Crystal	Symmetry	Method	Elastic constant C44 [GPa]	Poisson's ratio (Hill average)	Longitudinal speed of sound in a polycrystal [km/s]	Transverse speed of sound in a polycrystal [km/s]	Elastic Debye temperature [K]
Na₂LiSb	#216	PBEsol	20.92	0.274	3.735	2.084	243.7
MnCo₅Ni₂	#139	MACE-MPA-0 (machine-learned potential)	135.6	0.270	6.079	3.414	506.5
Rb₂Mg₂AsBi	#99	PET-OMat-S (machine-learned potential)	9.87	0.227	2.930	1.742	178.4
Cr₃Bi₂	#166	PET-OMat-S (machine-learned potential)	32.56	0.316	3.219	1.668	209.2